Cr2PdNa3S6 in C2/m; r²SCAN; volume 18.1 Å³/atom
ZrPtAl5 in P4/mmm; r²SCAN; nearest neighbours (Pt–Al) 2.53 Å; nearest neighbours (Al–Al) 2.81 Å; nearest neighbours (Zr–Al) 2.89 Å
In5Ru2La4 in P2/m; r²SCAN; absorption of a small sphere in water (400 to 700 nm) 19 μm²/μm³; absorption of a small sphere in water (700 to 1350 nm) 4.8 μm²/μm³
In6Ag6Sr in Immm; r²SCAN; width of hyperbolic range 0.00 eV; mean interband ε2 from 800 to 2500 nm 59
La3Pd2In3 in P-62m; r²SCAN; reflectance (450 nm) 44 %; reflectance (550 nm) 53 %; reflectance (633 nm) 55 %; reflectance (650 nm) 56 %
BaZrAs2O8 in C2/m; r²SCAN; bulk modulus 52 GPa
Pt4Rh4Ti in Cm; r²SCAN; interband ε2 (0.5 eV) 207; interband ε2 (0.75 eV) 124; interband ε2 (1 eV) 78; interband ε2 (1.25 eV) 60; interband ε2 (1.5 eV) 48; interband ε2 (2 eV) 35
HfBiBaNaO6 in F-43m; r²SCAN; energy above hull 45 meV/atom; cohesive energy 5.30 eV/atom; density 7.50 g/cm³; formation energy with spin-orbit coupling -2.371 eV/atom